MgAl3B3O10 [P-1], H in an interstitial position / r2SCAN / binding energy E_b of one inserted H atom: -3.84 eV / excess volume of the cell with one added H atom over the pristine cell: 4.2 Å^3 / change in total magnetization of the cell upon insertion of one H atom: 1 μB
SrScSb [I4/mmm] / r2SCAN / atomic volume: 30.4 A^3/atom
Hg2SiTe4 [I-4] / HSE06 / calculated smallest direct band-gap energy E_g,dir: 1.26 eV / calculated SOC-corrected band gap: 0.98 eV
CsGaSe2 [C2/c] / r2SCAN, without spin-orbit coupling, over all directions / conduction-band effective mass: 0.82 m₀
InAl3O6 [Pna21], (1 1 2) slab / r2SCAN / surface energy: 1.54 J m-2
Hg4Ti6Ta4O25 [P2] / r2SCAN+U (remark: the crystal is unstable) / energy cost of O2 loss: 1.36 eV per molecule
Ag7InP8N16 [P-4] / r2SCANh / atomic volume: 11.2 A^3/atom
TiO2 [P21/m] / r2SCAN / modulus of rigidity (G): 41 GPa / elastic modulus: 100 GPa [experiment: TiO2 (phase not stated): Young's modulus 287 GPa (single crystal); TiO2 (rutile, P42/mnm): shear modulus 112.04 GPa (single crystal, 298 K, Hill average from single-crystal constants, ultrasonic pulse)]
CuMo2SbO8 [C2/c] / r2SCAN / modulus of rigidity (G): 41 GPa / elastic modulus: 104 GPa
BaSnTeSe [P4/nmm] / optB86b-vdW / atomic volume: 34.2 A^3/atom
MgAu2HfO4 [C2/c] / r2SCAN / net magnetization: 0.00 μB/atom
Ba2HfTaO6 [P63/mmc], (10-11) slab / r2SCAN (remark: perhaps lowered by a distortion) / surface energy: 1.36 J m-2
PaNi5 [F-43m] / r2SCAN / rms Fermi velocity: 1.80 10⁵ m/s / plasma energy along the a direction: 2.37 eV / b-axis plasma frequency: 2.37 eV / c-axis plasma frequency: 2.37 eV
Co8Si [I4/mmm] / r2SCAN / bulk modulus K: 202 GPa
W3Si4 [I4/mmm] / r2SCAN / bulk modulus K: 248 GPa
Zn5O4F2 [Cm], (010) surface / r2SCAN / surface energy: 0.86 J m-2